First-principles data

SrAl2As2 (space group No. 166) by r2SCAN+rVV10 and r2SCAN -> mean LO phonon frequency ω_LO 30 meV
As2Te2S (space group No. 2) by r2SCAN+rVV10 and r2SCAN -> mean LO phonon frequency ω_LO 20 meV
beryllium selenide (BeSe) (space group No. 136) by r2SCAN meta-GGA -> mean LO phonon frequency ω_LO 69 meV
BaGaH5 (space group No. 4) by r2SCAN meta-GGA -> mean LO phonon frequency ω_LO 75 meV
Hf2TiPd4Sb4 (space group No. 121) by r2SCAN meta-GGA -> mean LO phonon frequency ω_LO 25 meV
MgSc2S4 (space group Fd-3m) by r2SCAN meta-GGA -> mean LO phonon frequency ω_LO 47 meV
Pr4O4(PO4)Cl (space group No. 31) by r2SCAN meta-GGA -> mean LO phonon frequency ω_LO 42 meV
olivine-type Mg2SiSe4 by r2SCAN meta-GGA -> mean LO phonon frequency ω_LO 37 meV
Li5NbO5 (space group No. 12) by r2SCAN meta-GGA -> mean LO phonon frequency ω_LO 55 meV
stibnite antimony trisulfide by r2SCAN+rVV10 and r2SCAN -> mean LO phonon frequency ω_LO 25 meV
CdZnSeS (space group P3m1) by r2SCAN meta-GGA -> mean LO phonon frequency ω_LO 33 meV
AgGa5Se4S4 (space group No. 111) by r2SCAN meta-GGA -> mean LO phonon frequency ω_LO 31 meV
Al2GeTe4 (space group I-4) by r2SCAN+rVV10 and r2SCAN -> mean LO phonon frequency ω_LO 22 meV
MgSc2O4 (space group No. 227) by r2SCAN meta-GGA -> mean LO phonon frequency ω_LO 83 meV
baddeleyite-type titanium dioxide by r2SCAN meta-GGA -> mean LO phonon frequency ω_LO 92 meV
Ba5P2OS (space group No. 36) by r2SCAN+rVV10 and r2SCAN -> mean LO phonon frequency ω_LO 27 meV
BaCaAuSb (space group No. 216) by r2SCAN+rVV10 and r2SCAN -> mean LO phonon frequency ω_LO 18 meV
tetragonal magnesium cobalt hydride by r2SCAN meta-GGA -> mean LO phonon frequency ω_LO 45 meV
SrCa2N2 (space group P-3m1) by r2SCAN meta-GGA -> mean LO phonon frequency ω_LO 47 meV
Ba5HfN4F2 (space group Amm2) by r2SCAN meta-GGA -> mean LO phonon frequency ω_LO 45 meV
KCd4P3 (space group No. 166) by r2SCAN meta-GGA -> mean LO phonon frequency ω_LO 23 meV
Pd2Sc2O7 (space group No. 227) by r2SCAN meta-GGA -> mean LO phonon frequency ω_LO 49 meV
NbRhGe (space group No. 216) by r2SCAN meta-GGA -> mean LO phonon frequency ω_LO 36 meV
BeO (space group P42/mnm) by r2SCAN meta-GGA -> mean LO phonon frequency ω_LO 135 meV
Ba2Ag2AsP (space group No. 187) by r2SCAN+rVV10 and r2SCAN -> mean LO phonon frequency ω_LO 22 meV
CsNdS2 (space group P63/mmc) by r2SCAN+rVV10 and r2SCAN -> mean LO phonon frequency ω_LO 33 meV
BaBAsS4 (space group No. 62) by r2SCAN+rVV10 and r2SCAN -> mean LO phonon frequency ω_LO 25 meV
Ag2Sc2TiS6 (space group P-31m) by r2SCAN meta-GGA -> mean LO phonon frequency ω_LO 36 meV
Y5AgSe8 (space group No. 216) by r2SCAN+rVV10 and r2SCAN -> mean LO phonon frequency ω_LO 27 meV
SrLaCuSe3 (space group No. 63) by r2SCAN+rVV10 and r2SCAN -> mean LO phonon frequency ω_LO 23 meV
CuAuIn2S4 (space group No. 42) by r2SCAN meta-GGA -> mean LO phonon frequency ω_LO 23 meV
BaY2S4 (space group Cmcm) by r2SCAN+rVV10 and r2SCAN -> mean LO phonon frequency ω_LO 35 meV